Crystal, Space group, Case, Functional, Remark, Result
Ga2AgAsSe2(100) slab, No. 119, 4.0 Å thick, hybrid DFT (HSE06), -, calculated band gap 0.95 eV
Al4Ga3InAs8, No. 6, "V(As)[0] defect (site 7 of 8), supercell size: 64 atoms", DFT (PBEsol), "doubtful: the moment doesn't fit the electron count, so bands are partly filled on this k-mesh", total spin moment per cell 0.750 Bohr magnetons; max. atomic spin moment ms 0.072 Bohr magnetons
In2BSb3(100) slab, No. 119, 8.5 Å thick, GAM, doubtful: it includes the strain energy of another functional's geometry, specific surface energy 0.22 J/m^2
rock-salt HfC, Fm-3m, "Bi substituting for Hf, 1 in 16", DFT (r2SCAN), -, cell length a 4.672 Å; mean distance between the dopant and its 6 nearest neighbours 2.428 Å; change in average atomic volume 2.025 %